Simulation summary

Compound  Space group  System  Functional  Remark  Result  lab value
Na₂FeO₄  Cmcm, No. 63  Mg_Na (6-fold site), dopant: Mg, 25%  r2SCAN+rVV10  doubtful  theoretical maximum gap around the Fermi energy 0.830 eV  -
CdI2-type FeI₂  -  -  GGA-PBE  -  DOS within ~0.4 eV of E_F 0.932 states/eV per atom; spin polarization ratio near the Fermi energy -88.81 %; highest spin moment of any atom 3.295 μ_B  ordered moment 3.7 μB (CdI2 type, for Fe)
ZrTi₂Si₃O₁₂  P1, No. 1  -  SCAN  -  theoretical bandgap energy 4.66 eV  -
(101̄0)-oriented Hf₂TiCN₂ surface  P3̄m1, No. 164  11.0 Å slab  GGA-PBEsol  doubtful: it includes the strain energy of another functional's geometry  surface energy γ 3.06 J/m2  -